Calculated properties

- carbon on oxygen's site with extra hydrogen near the interface of amorphous SiO$_2$ on amorphous InGaZnO$_4$, model 2, at a depth of 3.7 Å in amorphous InGaZnO$_4$ from interface 1: HSE06 (remark: one site in one model) integrated spin density in charge state +1 0.00 μB
- Al_ads on the S surface of free-standing monolayer 2H-MoSSe (Janus): HSE06 (remark: such sites, shapes and spins missed their lab check) total spin magnetization for charge state +1 0.0 μB, shortest Al–S bond length, charge state +1 2.65 Å, vertical height of Al above the outermost atomic layer of the monolayer, charge state +1 1.87 Å, Al Bader charge, charge state +1 0.97 e, total spin magnetization for charge state 0 1 μB, shortest Al–S bond length, charge state 0 2.54 Å
- near-interface oxygen vacancy in the HfO$_2$/Ga-terminated GaAs(001) stack, 5.7 Å into the amorphous HfO2 from interface 2, the lower cation-terminated (001) face of GaAs against HfO2, at a site bonded to 3 Hf: HSE06 (remark: one site in one model; the defect moves or rebonds away from this site) integrated spin density in charge state +2 0.00 μB, shortest Hf-Hf distance across the vacancy in charge state +2 3.73 Å
- SiO2 on Si(001) (model 3), Si dangling bond (backed by three Si, a centre of the Pb family) with added S near the interface, 0.9 Å into the Si from interface 1: HSE06 (remark: one site in one model; the passivant also bonds to other atoms; its rebonding leaves an atom further out short of a bond) integrated spin density in charge state +1 0.00 μB, S–Si bond length, the shortest bond of the S atom, in charge state +1 2.097 Å, q$_{IAO}$(S), charge state +1 -0.38 e
- N_i near the SiO$_2$/Si$_3$N$_4$ interface, on the amorphous Si$_3$N$_4$ side of interface 1 at 3.1 Å, 1 N + 2 Si neighbours in the +1 state and 3 Si in the -3 state: HSE06 (remark: one site in one model) integrated spin density in charge state -2 1 μB, N–Si bond length, the shortest bond of the N atom, in charge state -2 1.726 Å, q$_{IAO}$(N), charge state -2 -1.10 e, largest atomic Hirshfeld spin population, on N, charge state -2 0.45 μB
- V_O near the Al$_2$SiO$_5$/GaN(0001) interface, depth 0.8 Å in the amorphous Al$_2$SiO$_5$ from interface 1 (Ga-polar (0001) GaN/a-Al$_2$SiO$_5$), site with 2 Al and 1 Ga neighbours: HSE06 (remark: one site in one model) integrated spin density in charge state 0 0.00 μB, smallest Ga-Al spacing across the vacancy for defect charge 0 2.73 Å
- an O vacancy with added F near the interface of amorphous SiO2 on β-Ga2O3(-201), 1.0 Å into the β-Ga2O3 from interface 1: HSE06 (remark: one site in one model) integrated spin density in charge state +1 0.00 μB, F–Ga bond length, the shortest bond of the F atom, in charge state +1 1.930 Å, q$_{IAO}$(F), charge state +1 -0.43 e
- O vacancy with added N near the interface of monoclinic HfO$_2$(001) on amorphous SiO$_2$, at a depth of 0.6 Å in amorphous SiO$_2$ from interface 1: HSE06 (remark: one site in one model) integrated spin density in charge state 0 1 μB, N–Si bond length, the shortest bond of the N atom, in charge state 0 1.689 Å, q$_{IAO}$(N), charge state 0 -0.74 e, largest atomic Hirshfeld spin population, on N, charge state 0 0.72 μB
- substitutional In on an Hf site near the amorphous HfO$_2$/amorphous InGaZnO$_4$ interface, site in the amorphous HfO$_2$ film, 1.5 Å off interface 1, CN = 6 (O): HSE06 (remark: one site in one model) integrated spin density in charge state 0 1 μB, In–O bond length, the shortest bond of the In atom, in charge state 0 2.039 Å, q$_{IAO}$(In), charge state 0 1.19 e, largest atomic Hirshfeld spin population, on O, charge state 0 0.80 μB
- interstitial H near the interface of Al2O3 on In0.5Ga0.5As(110), 0.3 Å into the amorphous Al2O3 from interface 2, the lower (110) face of In0.5Ga0.5As against Al2O3, bonded to 1 As at charge +1, bonded to 1 As at charge -1: HSE06 (remark: one site in one model) integrated spin density in charge state 0 1 μB, H–As bond length, the shortest bond of the H atom, in charge state 0 1.512 Å, q$_{IAO}$(H), charge state 0 0.00 e, largest atomic Hirshfeld spin population, on Ga, charge state 0 0.37 μB
- an N dangling bond (backed by two Ga and one Al) with added F near the interface of Si3N4 on the polar faces of Al0.25Ga0.75N, 1.1 Å into the Al0.25Ga0.75N from interface 2, the N face, (000-1), of Al0.25Ga0.75N against Si3N4: HSE06 (remark: one site in one model) integrated spin density in charge state +4 0.00 μB, F–N bond length, the shortest bond of the F atom, in charge state +4 1.443 Å, q$_{IAO}$(F), charge state +4 -0.23 e
- regular Ge-Ge bond with added F near the interface of nitrided GeO$_2$ on Ge(001), depth in Ge = 1.1 Å, relative to interface 2: HSE06 (remark: one site in one model; the passivant doesn't stay bonded at the defect) integrated spin density in charge state -1 0.00 μB, F–Ge bond length, the shortest bond of the F atom, in charge state -1 1.889 Å, q$_{IAO}$(F), charge state -1 -0.59 e
- substitutional N on an O site near the amorphous Al$_2$O$_3$/amorphous InGaZnO$_4$ interface, site in the amorphous Al$_2$O$_3$ film, 2.6 Å off interface 2, CN = 2 (Al): HSE06 (remark: one site in one model) integrated spin density in charge state 0 1 μB, N–Al bond length, the shortest bond of the N atom, in charge state 0 1.851 Å, q$_{IAO}$(N), charge state 0 -0.75 e, largest atomic Hirshfeld spin population, on N, charge state 0 0.75 μB
- C_Si near the SiO$_2$/4H-SiC polar-face interfaces (model 3), 3-C, 1-O bonded site 0.8 Å into 4H-SiC from interface 1, Si face (0001) against SiO$_2$: HSE06 (remark: one site in one model; its rebonding leaves an atom further out short of a bond) integrated spin density in charge state +2 0.00 μB, C–O bond length, the shortest bond of the C atom, in charge state +2 1.331 Å, q$_{IAO}$(C), charge state +2 0.41 e
- an extra Sn atom in silicon-rich hydrogenated amorphous silicon nitride (SiN:H) with 13% H, charge 0, mean over cells' lowest sites: r²SCAN (remark: the glass is a bond-switching model) M$_{tot}$ 0.0 μB
- Si vacancy near the Si$_2$N$_2$O/Si(001) interface, 3.5 Å from interface 1 into the Si, bonded to 4 Si atoms: HSE06 (remark: one site in one model) integrated spin density in charge state -2 2 μB, shortest Si-Si distance across the vacancy in charge state -2 3.44 Å, largest atomic Hirshfeld spin population, on Si, charge state -2 0.47 μB